Calculated properties

reaction Co(EtCp)2(g) + 14 H2O2(g) → Co(s) + 14 CO2(g) + 23 H2(g) by ωB97M(2) with measured sublimation enthalpies (remark: the same calculation in ωB97M-V missed its lab check) -> enthalpy change of the reaction at 298 K -38.15 eV
reaction Pt(CH3)3Cp(g) + (CH3)3CNH2(g) → Pt(s) + CH3C(CH2)NH2(g) + 9/2 C2H4(g) by ωB97M-V with measured sublimation enthalpies (remark: this method missed its lab check) -> enthalpy change of the reaction at 298 K 1.14 eV
the reaction 5 Ti(N(CH3)2)4(g) + 3/2 Si3H8(g) → Ti5Si3(s) + 20 CH3NCH2(g) + 13 H2(g) + 3/2 SiH4(g) by ωB97M-V with measured sublimation enthalpies and rev-vdW-DF2's formation energy of the solid (remark: this method missed its lab check) -> enthalpy change of the reaction at 298 K 19.54 eV
the reaction TaCp(CO)4(g) + 2 SiH4(g) → TaSi2(s) + 5/2 C2H4(g) + 4 CO(g) + 3/2 H2(g) by ωB97M-V with measured sublimation enthalpies and rev-vdW-DF2's formation energy of the solid (remark: this method missed its lab check) -> enthalpy change of the reaction at 298 K 0.25 eV
reaction Ni(EtCp)2(g) → Ni(s) + 2 cyclo[C(CHCH3)CHCHCHCH](g) + H2(g) by ωB97M-V with measured sublimation enthalpies (remark: this method missed its lab check) -> enthalpy change of the reaction at 298 K 1.56 eV
reaction 3/2 ScCp2Cl(g) + 11/2 SiH2I2(g) → ScSi(s) + 1/2 ScCl3(g) + 2 SiHI3(g) + 5/2 SiI2(g) + 15/2 C2H2(g) + 9/2 H2(g) by CCSD(T) with measured sublimation enthalpies and rev-vdW-DF2's formation energy of the solid -> enthalpy change of the reaction at 298 K 20.10 eV
reaction Ir(hfac)(CO)2(g) + 5/2 N2H4(g) → Ir(s) + 2 CO2(g) + 5 HCN(g) + 6 HF(g), hfac: hexafluoroacetylacetonate by ωB97M(2) with measured sublimation enthalpies (remark: the same calculation in ωB97M-V missed its lab check) -> enthalpy change of the reaction at 298 K -0.38 eV
overall reaction Ti(CH$_3$CH(CH$_3$)O)4(g) + 4 SiH$_2$I$_2$(g) → TiSi$_2$(s) + 2 SiI$_4$(g) + 4 CH$_3$C(CH$_3$)O(g) + 6 H$_2$(g) by ωB97M-V with measured sublimation enthalpies and rev-vdW-DF2's formation energy of the solid (remark: this method missed its lab check) -> enthalpy change of the reaction at 298 K 4.14 eV
reaction 1/2 [CoCl2]2(g) + 5/3 SiH3N(CH3)2(g) → CoSi(s) + 2/3 SiCl3N(CH3)2(g) + CH3NCH2(g) + 3 H2(g) by ωB97M-V with measured sublimation enthalpies and rev-vdW-DF2's formation energy of the solid (remark: this method missed its lab check) -> enthalpy change of the reaction at 298 K -2.05 eV
the reaction RuCl4(g) + 2 H2O(g) → Ru(s) + O2(g) + 4 HCl(g) by ωB97M(2) with measured sublimation enthalpies (remark: the same calculation in ωB97M-V missed its lab check) -> enthalpy change of the reaction at 298 K 2.30 eV
reaction 3 Al(C2H5)3(g) + Ni(CH2CHCH2)2(g) → NiAl(s) + 2 Al(CH2CHCH2)(C2H5)2(g) + 5 C2H4(g) + 5/2 H2(g) by CCSD(T) with measured sublimation enthalpies and rev-vdW-DF2's formation energy of the solid -> enthalpy change of the reaction at 298 K 1.95 eV
reaction W(C6H6)2(g) + 12 N2O(g) → W(s) + C6H6(g) + 6 CO2(g) + 3 H2(g) + 12 N2(g) by ωB97M(2) with measured sublimation enthalpies (remark: the same calculation in ωB97M-V missed its lab check) -> enthalpy change of the reaction at 298 K -37.22 eV